{"compound": "rock-salt tantalum monocarbide", "space_group": "No. 225", "system": "(110) surface plane, 6.3-Å-thick slab", "measured": "TaC (Fm-3m): work function 3.7 eV (approximate, in vacuum)", "method": "PBE", "work function φ [eV]": 4.18}
{"compound": "elemental antimony (Sb)", "system": "thin (10-11)-oriented layer, ca. 11 Å thick", "method": "PBE+D3(BJ)", "remark": "doubtful: a label or description may not fit the structure that was computed", "work function φ [eV]": 4.52}
{"compound": "bismuth antimonide (BiSb)", "space_group": "No. 11", "system": "(010) surface plane, 9.0-Å-thick slab", "method": "PBE", "work function φ [eV]": 4.11}
{"compound": "TaN", "space_group": "P-62m", "system": "(10-10) surface, 10.6 Å film", "measured": "TaN (phase not stated): work function 4.3 eV (film, approximate, gate metal)", "method": "PW91", "work function φ [eV]": 3.47}
{"compound": "α-chromium metal", "system": "(111) surface plane, 11.4-Å-thick slab", "measured": "Cr (Im-3m): work function 4.51 eV", "method": "PBEsol", "work function φ [eV]": 4.21}
{"compound": "MoSTe", "space_group": "No. 186", "system": "freestanding sheet, 4L", "method": "LDA", "remark": "doubtful", "work function φ [eV]": 3.61}
{"compound": "TaNbC", "space_group": "No. 156", "system": "(11-20) surface plane, 7.8-Å-thick slab", "method": "PBEsol", "work function φ [eV]": 3.57}
{"compound": "PtNiGeSi", "space_group": "No. 26", "system": "(010) surface plane, 11.8-Å-thick slab", "method": "LDA", "work function φ [eV]": 4.82}
{"compound": "Sr3CrN3", "space_group": "No. 176", "system": "(0001) surface plane, 13.1-Å-thick slab", "method": "PBE", "remark": "doubtful", "work function φ [eV]": 2.53}
{"compound": "frohbergite (iron ditelluride)", "system": "(010) surface plane, 18.5-Å-thick slab", "method": "WC", "remark": "doubtful", "work function φ [eV]": 4.77}
{"compound": "RhRu2", "space_group": "No. 164", "system": "(10-10) surface plane, 11.7-Å-thick slab", "method": "LDA", "work function φ [eV]": 4.74}
{"compound": "YNi", "system": "thin (001)-oriented layer, roughly 11 Å in thickness, outermost Ni sites occupied by Al", "method": "PW91", "work function φ [eV]": 3.10}
{"compound": "CoCu2", "space_group": "No. 139", "system": "(110) surface plane, 6.9-Å-thick slab", "method": "revPBE", "work function φ [eV]": 4.25}
{"compound": "CoNiAl2", "space_group": "P21", "system": "(100) surface, 9.1 Å film", "method": "optB88-vdW", "work function φ [eV]": 4.49}
{"compound": "Sc2Al", "space_group": "No. 194", "system": "(10-10) surface plane, 16.8-Å-thick slab", "method": "LDA", "work function φ [eV]": 3.32}
{"compound": "LiRh2As", "space_group": "No. 225", "system": "(110) surface plane, 10.3-Å-thick slab", "method": "r2SCAN", "work function φ [eV]": 4.04}
{"compound": "NiZnSe2", "space_group": "No. 166", "system": "(11-20) surface plane, 5.4-Å-thick slab", "method": "PBE", "work function φ [eV]": 4.70}
{"compound": "HfPtGe2", "space_group": "Pmn21", "system": "(010) surface, 11.7 Å film", "method": "PBE", "work function φ [eV]": 3.84}
{"compound": "Hf2ZrC3", "space_group": "No. 71", "system": "(001) surface plane, 4.9-Å-thick slab", "method": "LDA", "work function φ [eV]": 3.96}
{"compound": "ordered NbAs1.5P0.5", "system": "thin (010)-oriented layer, thickness: approx. 8 Å, indexing: ordered cell", "method": "PBEsol", "work function φ [eV]": 4.53}
{"compound": "BaHfSe6", "system": "freestanding sheet", "method": "PBEsol", "remark": "doubtful", "work function φ [eV]": 5.71}
{"compound": "Zr2CN", "space_group": "No. 123", "system": "(110) surface plane, 11.5-Å-thick slab", "method": "r2SCAN", "work function φ [eV]": 2.78}
{"compound": "L12 Fe3Pd", "system": "(111) surface plane, 6.5-Å-thick slab", "method": "r2SCAN", "work function φ [eV]": 4.70}
{"compound": "MnVO4", "space_group": "No. 65", "system": "(100) surface plane, 12.6-Å-thick slab", "method": "rev-vdW-DF2", "work function φ [eV]": 6.52}